Calculated properties

| formula | space group | case | method | remark | result |
|---|---|---|---|---|---|
| Nb,N-codoped t-ZrO₂ (P42/nmc) with 6.25% Nb on the cation sublattice and 3.12% N on the anion sublattice | - | cell and ions relaxed to zero stress, single Zr₃₀Nb₂O₆₂N₂ SQS cell | r²SCAN+rVV10 | not checked against measurements | Hill bulk modulus 180 GPa; Hill shear modulus 66 GPa |
| amorphous 5:1:3 indium-gallium-zinc oxide | - | metal with a share of the trapped electrons at interstitial H (charge -1; with two electrons trapped on metals) | r²SCAN | such values missed their lab check, which had only other elements; a learned potential made the glass; most sites may ionize in a larger cell; some sites aren't minima in HSE06; most sites include a lasting rearrangement of the glass; most sites are probably less stable than at charge +1 | size of the quadrupole coupling C_Q of ¹¹⁵In (mean over 21 sites where that is In) 240 MHz; size of the quadrupole coupling C_Q of ¹¹⁵In (lowest of 21 sites where that is In) 121 MHz; size of the quadrupole coupling C_Q of ¹¹⁵In (highest of 21 sites where that is In) 422 MHz; scatter (1σ) of the size of the quadrupole coupling C_Q of ¹¹⁵In (over 21 sites where that is In) 73 MHz; size of the quadrupole coupling C_Q of ¹¹⁵In (mean over the 4 sites where it's bonded to 3 O) 320 MHz; size of the quadrupole coupling C_Q of ¹¹⁵In (mean over the 12 sites where it's bonded to 4 O) 226 MHz |
| amorphous In-Ga-Zn oxide (In:Ga:Zn = 3:1:1) | - | H atom (of a hydroxyl; nearest O at 0.997 and 1.75 Å; its O has Ga at 1.85 Å (which has 4 O), In at 2.10 Å (5 O)) at interstitial H (charge -1; as a hydroxyl; nearest metals Ga at 2.5 Å, In at 2.7 Å, In at 3.0 Å, In at 3.0 Å and In at 3.3 Å) | r²SCAN | such values missed their lab check, which had only other elements; a learned potential made the glass; it may ionize in a larger cell; metals trap two of the electrons, and in HSE06 such forms are almost never as stable as charge +1; includes a lasting rearrangement of the glass | quadrupole coupling C_Q of ²H 0.201 MHz; field-gradient asymmetry η 0.12 |
| Ta | Im-3m | in shear on (112) along [11-1], other stresses relaxed | RPBE | the structure may change to another form before the highest stress | true shear stress (at 11.4% shear strain) 4.41 GPa; true shear stress (at 12.2% shear strain) 4.54 GPa; true shear stress (at 14% shear strain) 5.21 GPa; true shear stress (at 17.5% shear strain) 7.12 GPa; true shear stress (at 21% shear strain) 9.01 GPa; true shear stress (at 24.5% shear strain) 10.2 GPa |
| platinum-electrode stack, Pt(111)/a-HfO₂/Pt(111), with one oxygen vacancy | - | distance to the outermost electrode plane 5.2 Å, interface 2, in am-HfO₂, coordination 4 Hf, sheet density 9.9×10¹³ cm⁻² | r²SCAN | one site in one model; the charge is unsure | charge state at the electrode's Fermi level 2 e |
| RuAl | Pm3̄m | Sn diffusion by exchange with a vacancy, replacing aluminum, with an aluminum-site vacancy as its partner | optB86b-vdW on r²SCAN geometries | not checked against measurements; a structure wasn't relaxed in its final electronic state; activation energies built on it missed their lab check | migration barrier (in all three dimensions) 3.15 eV; top of the highest hop in which the guest moves (above the lowest guest-vacancy pair) 3.14 eV |
| Si(100)-(2×1), with one H on each dimer atom | - | reaction Si-H* + Hf(MeCp)2Me(OMe) → Si-Hf(MeCp)2(OMe)* + CH4 (Hf(MeCp)2Me(OMe) = methoxo(methyl)bis(methylcyclopentadienyl)hafnium), 1.18 nm² cell, gas at 10 Pa | transition-state theory on optB88-vdW//r²SCAN+rVV10 | r2SCAN+rVV10 missed its lab check on sticking probabilities; with estimated vibrations | Arrhenius activation energy of the reaction from the adsorbed state (250 °C) 1.42 eV; log10 of the rate constant of the reaction from the adsorbed state in s⁻¹ (250 °C) -0.4; log10 of the reverse rate constant in s⁻¹ (250 °C) 0.8; log10 of the reaction probability per collision (250 °C) -11.3 |
| gaseous NiHBr | - | name: bromohydridonickel | ωB97X-D3(BJ) | - | zero-point energy 0.158 eV |
| α-quartz SiO₂ | P3₂21 | pair made of substitutional S on the O site and the Cu interstitial (S_O–Cuᵢ), q = +1 | r²SCAN | - | Bader charge of O (one atom 3.2 Å from the defect's centre) -1.62 e; Bader charge of O (one atom 3.3 Å from the defect's centre) -1.62 e; Bader charge of O (one atom 3.5 Å from the defect's centre) -1.63 e; Bader charge of Si (one atom 3.5 Å from the defect's centre) 3.25 e; Bader charge of O (one atom 3.6 Å from the defect's centre) -1.62 e; Bader charge of O (one atom 3.7 Å from the defect's centre) -1.63 e |
| hydroxylated monoclinic ZrO2(-111), with 4.5 bridging OH per nm², carrying the product of Mo(CO)6 → Mo(CO)5* + CO | - | reaction Mo(CO)5* + H2 → Mo(CO)4(H2)* + CO, at a gas pressure of 10 Pa, in a 1.33 nm² simulation cell | transition-state theory on r²SCAN+rVV10 | not checked against measurements; the ligand could probably leave far faster unaided | log10 of the prefactor of the reaction from the adsorbed state in s⁻¹ (250 °C) 14.3; log10 of the rate constant of the reaction from the adsorbed state in s⁻¹ (250 °C) 3.1 |
| gas-phase dissociative ionization e⁻ + InMe2(OH) → InMe(OH) + CH3⁺ + 2 e⁻ | - | - | PBE0-D3(BJ)//ωB97X-D3(BJ) | not checked against measurements | thermochemical threshold energy at 0 K 12.52 eV |
| bare Cu(111) | - | reaction Ru(tmm)(CO)3 → Ru(CO)3* + tmm* (Ru(tmm)(CO)3 = tricarbonyl(trimethylenemethane)ruthenium) at a full inhibitor layer of butylphosphonic acid (bound by BuPO3H2 → PC4H10O3* + ½ H2; 5.4 per nm²), 1.48 nm² cell, gas at 10 Pa | transition-state theory on rev-vdW-DF2//r²SCAN+rVV10 | not checked against measurements; a surface atom is drawn up, over an unknown barrier; from a constrained structure, not a true saddle; its electronic state is in doubt; with estimated vibrations | Arrhenius activation energy of the reaction from the adsorbed state (250 °C) 3.16 eV; log10 of the rate constant of the reaction from the adsorbed state in s⁻¹ (250 °C) -17.2; log10 of the reaction probability per collision (250 °C) -32.8 |
| amorphous InGaZnO4 | - | O atom (bonded to 1 In, 1 Ga and 1 Zn; 2.85 Å from the defect) at an O vacancy holding one H (charge +1; as H on metal; the missing O was bonded to 1 In, 1 Ga and 1 Zn; nearest metals Zn at 1.9 Å, Ga at 2.0 Å, In at 2.2 Å, Ga at 2.6 Å and Ga at 2.9 Å) | LAK on r²SCAN geometries | such values missed their lab check; a learned potential made the glass | quadrupole coupling C_Q of ¹⁷O 4.79 MHz |
| monoclinic HfO2 | P21/c | interstitial N, net spin 0 μB at charge +1 and 1 μB at charge 0, in a metastable form at charge 0 | HISS | depends on the cell's size; such values missed their lab check | vertical photoionization energy (electron release from charge 0) 1.35 eV |
| Ir(111)-(2×2)-O (θ = 1/4, fcc sites) | - | C atom (in C9H15Pt; bonded to 3 H and Pt; 5.4 Å above the adsorbate-free surface's top heavy atom) of the adsorbed product of the step Pt(MeCp)Me3 → C9H15Pt* + H* (Pt(MeCp)Me3 dissociates at a C-H bond of the ring's methyl), surface coverage 0.98 nm⁻² | r²SCAN on r²SCAN+rVV10 geometries | the product may have lower forms | Bader charge of C (ground state) -0.07 e |
| amorphous Si₃N₄, surface groups: 4.3 NH₂/nm² + 4.3 NH/nm² | - | bis(cyclopentadienyl)dimethylhafnium adsorbed on a full inhibitor layer of acetic acid (bound by AcOH + NH2* → C2H3O2* + NH3; 4.3 per nm²), less one molecule per cell,, at a gas pressure of 10 Pa, in a 1.16 nm² simulation cell | transition-state theory on ωB97M-V//r²SCAN+rVV10 | not checked against measurements; one patch of a glass that a learned potential made; the slab has a lower form; with estimated vibrations | log10 of the equilibrium fractional coverage by the intact molecule, ignoring reactions (250 °C) -4.6 |
| amorphous In-Ga oxide (In:Ga = 1:2) | - | O atom (bonded to 3 Ga; 3.47 Å from the defect) at an O vacancy holding two H (charge +2; as one H on metal and a hydroxyl; the missing O was bonded to 4 Ga; nearest metals Ga at 1.8 Å, Ga at 2.0 Å, Ga at 2.2 Å, Ga at 2.2 Å and Ga at 3.3 Å) | LAK on r²SCAN geometries | such values missed their lab check; a learned potential made the glass | quadrupole coupling C_Q of ¹⁷O 5.42 MHz |
| the aqueous cleavage of the Ge-O bond of GeCl(OH)2-OGeH3 (a cluster model of GeO2) by water | - | 3 further explicit waters, in pure water, associative path | ωB97M-V/SMD//B3LYP-D4 | this method missed its lab check | gas-phase electronic part of the Gibbs energy barrier at 25 °C -40.4 kJ/mol; continuum solvation part of the Gibbs energy barrier at 25 °C 16.5 kJ/mol; zero-point part of the Gibbs energy barrier at 25 °C 6.2 kJ/mol; thermal enthalpy part of the Gibbs energy barrier at 25 °C -0.9 kJ/mol; entropic (-TΔS) part of the Gibbs energy barrier at 25 °C 46.8 kJ/mol |
| the gas-phase reaction RuO4 + Si(OH)(CH3)(OSiH3)2 → RuO3(OSi(CH3)(OSiH3)2)(OH) | - | second reactant: a molecular model of a silanol beside a methyl; surface modeled: a low-k organosilicate | transition-state theory with Eckart tunneling on PW6B95-D3(BJ)//ωB97X-D3(BJ) | not checked against measurements | log10 of the rate constant in cm³ molecule⁻¹ s⁻¹ (100 °C, high-pressure limit) -31.2; log10 of the rate constant in cm³ molecule⁻¹ s⁻¹ (200 °C, high-pressure limit) -27.9; log10 of the rate constant in cm³ molecule⁻¹ s⁻¹ (300 °C, high-pressure limit) -25.7; log10 of the rate constant in cm³ molecule⁻¹ s⁻¹ (400 °C, high-pressure limit) -24.1 |
| gas-phase reaction AlMe3(thf) → AlMe3 + THF | - | thf: tetrahydrofuran | a collision-limit estimate on CCSD(T)//PBE0-D3(BJ) | not checked against measurements | log10 of an upper bound on the high-pressure rate constant in s⁻¹ (200 °C) 7.8; log10 of an upper bound on the high-pressure rate constant in s⁻¹ (300 °C) 9.6; log10 of an upper bound on the high-pressure rate constant in s⁻¹ (400 °C) 10.8 |
| clean rutile TiO₂(110) surface | - | surface O atom (bonded to 2 Ti, and to Hf of the adsorbate; level with the adsorbate-free surface's top heavy atom; one of 2 alike) beside the adsorbed product of the step Hf(NMe2)4 → Hf(NMe2)3* + NMe2*, surface coverage 0.87 nm⁻² | r²SCAN+rVV10 | the product may have lower forms | shortest bond length O-Ti 1.91 Å; longest bond length O-Ti 2.01 Å; bond length O-Hf (to the adsorbate) 2.19 Å |
| bond-breaking step MoCl₄* → MoCl₃* + chlorine adatom on molybdenum (110) with a preadsorbed C₂H₅ density of 3.6 nm⁻² | - | A = 1.12 nm² | harmonic transition-state theory on r²SCAN+rVV10//rev-vdW-DF2 | the same calculation in rev-vdW-DF2 missed its lab check on clean surfaces' barriers; it may split as it lands; may be too fast, as any rise to the separated fragments isn't counted; further bonds break past the saddle | log10 of the forward rate constant in s⁻¹ (200 °C) 10.0; log10 of the forward rate constant in s⁻¹ (300 °C) 10.4; log10 of the forward rate constant in s⁻¹ (400 °C) 10.7 |
| pristine W(110) | - | reaction SiH(NMe2)3 → Si(NMe2)3* + H* (SiH(NMe2)3 = tris(dimethylamino)silane) at a full inhibitor layer of (dimethylamino)trimethylsilane (bound by SiMe3(NMe2) → SiC5H14N* + ½ H2; 2.0 per nm²), less one molecule per cell,, supercell area of 1.48 nm² | optB88-vdW//r²SCAN+rVV10 | not checked against measurements; from a constrained structure, not a true saddle | transition-state energy (relative to the separated reactants) -2.33 eV |
| gaseous Rh(iPr-amd) | - | name: (N,N'-diisopropylacetamidinato)rhodium | ωB97M-V//ωB97X-D3(BJ) | a ground state's spin is unsure; spin-contaminated | electronic energy of the triplet relative to the singlet 0.07 eV |